Calculated properties

r2SCAN with HSE06 band edges gives interstitial B in zinc-blende GaAs in F-43m (remark: a lower state may be missing; a charge may not be stable) a ZPL position for hole capture by a center of charge 0 of 0.94 eV, a relaxation energy for hole capture in charge state 0 of 0.51 eV and an emission linewidth at 300 K for hole capture by the 0 charge state of 0.39 eV. r2SCAN+rVV10 with HSE06 band edges predicts that Sb on In's site in zinc-blende InP in F-43m has a ZPL position for hole capture by a center of charge +1 of 0.72 eV, a relaxation energy for hole capture in charge state +1 of 0.30 eV, a mean phonon energy Eph for capture of a hole by the +1 charge state of 31 meV, a Huang–Rhys factor (lower bound) for hole capture in the +1 charge state of 9.7, a classical hole capture barrier (q = +1) of 0.15 eV and an emission linewidth at 300 K for hole capture by the +1 charge state of 0.31 eV. HSE predicts that a K interstitial defect (Kᵢ) in m-zirconium(IV) oxide (remark: a lower state may be missing; the carriers may be the host's own; this method missed its lab check on levels) has a ZPL position for hole capture by a center of charge 0 of 4.85 eV, a relaxation energy for hole capture in charge state 0 of 0.69 eV, a mean phonon energy Eph for capture of a hole by the 0 charge state of 72 meV, a Huang–Rhys factor (lower bound) for hole capture in the 0 charge state of 9.5, a classical hole capture barrier (q = 0) of 6.31 eV and a peak emission energy Eem for hole capture at charge 0 (if radiative) of 4.17 eV. DD-RSH-CAM predicts that a substitutional Au dopant (Au_C) in C (carbon) in Fd3̄m, cubic has a ZPL position for hole capture by a center of charge -1 of 3.69 eV, a relaxation energy for hole capture in charge state -1 of 0.20 eV, a mean phonon energy Eph for capture of a hole by the -1 charge state of 94 meV, a classical hole capture barrier (q = -1) of 15.06 eV, a peak emission energy Eem for hole capture at charge -1 (if radiative) of 3.49 eV and an emission linewidth at 300 K for hole capture by the -1 charge state of 0.33 eV. r2SCAN with HSE06 band edges predicts that a C-for-Se substitution (C_Se) in zincblende zinc monoselenide in F4̄3m, cubic has a ZPL position for hole capture by a center of charge -2 of 1.29 eV, a relaxation energy for hole capture in charge state -2 of 0.28 eV, a mean phonon energy Eph for capture of a hole by the -2 charge state of 29 meV, a Huang–Rhys factor (lower bound) for hole capture in the -2 charge state of 9.6, a classical hole capture barrier (q = -2) of 0.94 eV and an emission linewidth at 300 K for hole capture by the -2 charge state of 0.30 eV. DD-RSH-CAM predicts that Sb on Ga's site in zinc-blende GaP in F-43m has a zero-phonon energy for electron capture at a centre of charge +2 of 1.20 eV, a reorganisation energy λ for electron capture by a centre of charge +2 of 0.33 eV, a mean phonon energy ħω for electron capture at q = +2 of 37 meV, a Huang–Rhys factor S (lower bound, electron capture, q = +2) of 8.9, a classical barrier for nonradiative electron capture in the +2 charge state of 0.58 eV and a peak photon energy emitted if electron capture by the +2 charge state is radiative of 0.87 eV. r2SCAN with HSE06 band edges + a polaron self-interaction correction predicts that a Na-for-Mg substitution (Na_Mg) in MgO (magnesium monoxide) in Fm3̄m, cubic (remark: this method missed its lab check on levels) has a zero-phonon energy for electron capture at a centre of charge 0 of 5.37 eV, a reorganisation energy λ for electron capture by a centre of charge 0 of 1.11 eV, a mean phonon energy ħω for electron capture at q = 0 of 68 meV, a Huang–Rhys factor S (lower bound, electron capture, q = 0) of 16.3, a classical barrier for nonradiative electron capture in the 0 charge state of 4.08 eV and a free-to-bound emission linewidth at 300 K (electron capture in charge state 0) of 0.70 eV. r2SCAN+rVV10 with HSE06 band edges predicts that H on Te's site in 2H-MoTe2 in P63/mmc (remark: this method missed its lab check on levels) has a zero-phonon energy for electron capture at a centre of charge +1 of 0.73 eV, a reorganisation energy λ for electron capture by a centre of charge +1 of 0.14 eV, a mean phonon energy ħω for electron capture at q = +1 of 16 meV, a Huang–Rhys factor S (lower bound, electron capture, q = +1) of 8.6, a classical barrier for nonradiative electron capture in the +1 charge state of 0.63 eV and a free-to-bound emission linewidth at 300 K (electron capture in charge state +1) of 0.20 eV. r2SCAN with HSE06 band edges gives N on C's site in B4C in Cm (on the 2a site with 4 B neighbours at a mean 1.56 Å) (remark: this method missed its lab check on levels) a ZPL position for hole capture by a center of charge -1 of 2.45 eV, a relaxation energy for hole capture in charge state -1 of 0.66 eV, a mean phonon energy Eph for capture of a hole by the -1 charge state of 75 meV, a classical hole capture barrier (q = -1) of 1.22 eV and an emission linewidth at 300 K for hole capture by the -1 charge state of 0.55 eV. HSE gives an As-for-N substitution (As_N) in wurtzite indium mononitride (remark: an unsure finite-size correction; not converged with the cell's size; this method missed its lab check on levels) a zero-phonon energy for electron capture at a centre of charge +1 of 0.47 eV, a reorganisation energy λ for electron capture by a centre of charge +1 of 0.31 eV, a mean phonon energy ħω for electron capture at q = +1 of 45 meV, a Huang–Rhys factor S (lower bound, electron capture, q = +1) of 6.7 and a classical barrier for nonradiative electron capture in the +1 charge state of 0.02 eV. DD-RSH-CAM predicts that a Gd-for-Si substitution (Gd_Si) in ordered Ge₀.₂₅Si₀.₇₅ in P4̄m2, tetragonal (ordered alloy, 2g site coordinated by 2 Si and 2 Ge, mean distance 2.38 Å) (remark: a charge may not be stable; this method missed its lab check on levels) has a zero-phonon energy for electron capture at a centre of charge 0 of 0.49 eV. DD-RSH-CAM gives a vanadium-for-Si substitution in alpha-quartz silicon(IV) oxide (remark: this method missed its lab check on levels) a ZPL position for hole capture by a center of charge -1 of 6.03 eV, a relaxation energy for hole capture in charge state -1 of 1.49 eV, a mean phonon energy Eph for capture of a hole by the -1 charge state of 114 meV, a Huang–Rhys factor (lower bound) for hole capture in the -1 charge state of 13.0, a classical hole capture barrier (q = -1) of 3.46 eV and a peak emission energy Eem for hole capture at charge -1 (if radiative) of 4.54 eV. DD-RSH-CAM predicts that a Ba-for-Si substitution (Ba_Si) in 3C-carborundum in F4̄3m, cubic has a ZPL position for hole capture by a center of charge 0 of 1.47 eV, a relaxation energy for hole capture in charge state 0 of 0.45 eV, a mean phonon energy Eph for capture of a hole by the 0 charge state of 73 meV, a Huang–Rhys factor (lower bound) for hole capture in the 0 charge state of 6.2, a classical hole capture barrier (q = 0) of 0.56 eV and a peak emission energy Eem for hole capture at charge 0 (if radiative) of 1.01 eV. HSE gives a Sr-for-Si substitution (Sr_Si) in β-trisilicon tetranitride (remark: a charge may not be stable) a zero-phonon energy for electron capture at a centre of charge -1 of 3.53 eV, a reorganisation energy λ for electron capture by a centre of charge -1 of 0.95 eV, a mean phonon energy ħω for electron capture at q = -1 of 99 meV, a Huang–Rhys factor S (lower bound, electron capture, q = -1) of 9.7, a classical barrier for nonradiative electron capture in the -1 charge state of 1.74 eV and a peak photon energy emitted if electron capture by the -1 charge state is radiative of 2.58 eV. DD-RSH-CAM predicts that interstitial C in α-AlF3 in R-3c (remark: a lower state may be missing; a charge may not be stable; this method missed its lab check on levels) has a zero-phonon energy for electron capture at a centre of charge +1 of 7.86 eV, a reorganisation energy λ for electron capture by a centre of charge +1 of 2.45 eV, a mean phonon energy ħω for electron capture at q = +1 of 117 meV, a Huang–Rhys factor S (lower bound, electron capture, q = +1) of 20.9, a classical barrier for nonradiative electron capture in the +1 charge state of 2.99 eV and a peak photon energy emitted if electron capture by the +1 charge state is radiative of 5.41 eV. DD-RSH-CAM gives Fe on Cd's site in wurtzite CdSe in P63mc (remark: this method missed its lab check on levels) a zero-phonon energy for electron capture at a centre of charge +1 of 1.54 eV, a reorganisation energy λ for electron capture by a centre of charge +1 of 0.32 eV, a mean phonon energy ħω for electron capture at q = +1 of 23 meV, a Huang–Rhys factor S (lower bound, electron capture, q = +1) of 13.9, a classical barrier for nonradiative electron capture in the +1 charge state of 1.15 eV and a peak photon energy emitted if electron capture by the +1 charge state is radiative of 1.22 eV.